Calculations on the band of the C-H stretch of CH bonded to two C and Ru (5 modes per cell) at the reacting site after the step O-H* + RuCpEt(CO)2 → O-Ru(C5H5)(CO)2* + C2H6 on α-cristobalite SiO2(101) with 4.9 single silanols per nm² (1.6 nm² cell) with rev-vdW-DF2 (remark: the product may have lower forms) yield an avg. bond length (stretching bonds) of 1.089 angstrom.